Computed values

## fourfold-coordinated vacancy adjacent to one La dopant in polar HfO2 at Δμ(O) = −3 eV
r2SCAN (Freysoldt) results
remark: Fermi level 2 eV below the conduction edge
defect formation energy (DFE): 3.40 eV